crystal; space group; functional; remark; formation energy from the elements [eV per atom]
monoclinic GaIn₃PAs₂Sb; Pm; DFT-r2SCAN; doubtful: it includes the strain energy of another functional's geometry; -0.33
cubic ScKRb₂H₆; Fm3̄m; revTPSS; doubtful: it includes the strain energy of another functional's geometry; -0.36